* Pb2SSe (space group R-3m), (11-20) surface, 4.3 Å film: DFT (PBE) electron affinity χ 3.16 eV